formula & symmetry & system & method & remark & result \\
\hline
Al & Fm3̄m & decohesion at a (111) layer of tungsten atoms substituting for aluminum, Γ_W = 3.63 nm⁻² (1 per 4 primitive 2D cells), cell charge q = 0, cleaved between atomic planes spaced by 2.30 Å & PBEsol on rescaled r2SCAN geometries & not checked against measurements & relaxed cleavage energy (sum over both faces) 2.34 J/m² \\
Mo & Im3̄m & (110) cleavage through a layer of interstitial H, Γ_H = 3.56 nm⁻² (1 per 4 primitive 2D cells), cell charge q = 0, cleaved between atomic planes spaced by 2.23 Å & r2SCAN+rVV10 on r2SCAN geometries & not checked against measurements & relaxed cleavage energy (sum over both faces) 5.91 J/m² \\
Cu & Fm3̄m & decohesion at a (111) layer of selenium atoms substituting for copper, Γ_Se = 4.52 nm⁻² (1 per 4 primitive 2D cells), cell charge q = 0, cleaved between atomic planes spaced by 2.06 Å & RPBE on rescaled r2SCAN geometries & not checked against measurements & relaxed cleavage energy (sum over both faces) 1.183 J/m² \\
Co & P63/mmc & cleavage through a sheet of Li on Co sites in the (0001) plane, 4.78 Li per nm² or 1 per 4 primitive cells of the plane, neutral cell, cut between atomic planes 1.98 Å apart & r2SCAN+rVV10 on rescaled PBEsol geometries & not checked against measurements & relaxed cleavage energy (sum over both faces) 4.31 J/m² \\
Ru & P6₃/mmc & cleavage along the (101̄0) plane, fracture between adjacent planes of atoms initially 1.56 Å apart & r2SCAN+rVV10 on r2SCAN geometries & not checked against measurements; r2SCAN probably overstates the clean faces' magnetism & relaxed work of separation W_sep in the 1×1 surface cell (both surfaces combined) 7.14 J/m²; sum of the unrelaxed surface energies of the two cleavage faces (γ1 + γ2) 7.34 J/m²; ideal cleavage strength (rigid separation, estimated at the opening where the r2SCAN stress peaks) 46.7 GPa \\
Si & Fd3̄m & cleavage along the (110) plane, cleaved with a step, in-plane cell dimensions 7.69 × 10.88 Å & r2SCAN meta-GGA & not checked against measurements & Griffith work of fracture after relaxation (both fracture surfaces together, lowest-energy structure identified by r2SCAN) 3.40 J/m² \\